| Compound | Space group | System | Theory | Remark | Result |
|---|---|---|---|---|---|
| ordered GeSe0.5Te0.5 | - | two-dimensional (2D) nanosheet, +2% in-plane uniaxial strain perpendicular to the shortest lattice vector, other dimensions fixed | r2SCAN+rVV10 | - | ionization energy 4.43 eV |
| AlB2As3 | P-3m1 | at a pressure of 4.5 GPa | PBE+D3(BJ) | doubtful: the k-mesh, or the interpolation on it, may be too coarse | unit-cell parameter a 3.338 Å; c-axis lattice parameter 18.65 Å; mass density 5.044 g/cm^3; avg. NN distance rNN 2.062 Å; d_min(Al–first shell) 2.095 Å; maximum first-shell Al–neighbour separation r_max 2.095 Å |
| MgCuZn4O6 | P3m1 | +3% biaxial strain in the (0001) plane | PBE | - | atomic volume 12.6 Å³/atom |
| ordered Mg0.75Zn0.25O | P4/mmm | - | rigid-ion Morse (force field) | - | isotropic shear modulus μ (Hill approximation) 103.5 GPa; aggregate Young's modulus Y (VRH) 258.8 GPa; relative total energy (Cmmm phase taken as zero) 0.55 meV/atom |
| Sn3GeSe4 | P4/mmm | - | mBJ | - | computed bandgap 0.00 eV |
| ZrNbAg2 | Amm2 | on the lattice of ZrNbCu2 | PBEsol | - | density of states within about 0.2 eV of the Fermi energy 0.910 states/eV per atom; mean magnitude of the group velocity on the Fermi surface 2.238 10⁵ m/s |
| calcite-type SrCO3 | - | +1.5% [1-100] uniaxial strain | r2SCAN | - | strain-induced change in total energy 0.535 meV/atom; applied uniaxial stress (σ > 0 for tension) 0.862 GPa |
| SnGeO2 | - | sheet | r2SCAN | doubtful | hole conductivity effective mass (directional harmonic mean) 2.323 m_0 |